* SrRhIrB2 (I-4m2): DFT (r2SCAN) E$_{form}$ -0.64 eV per atom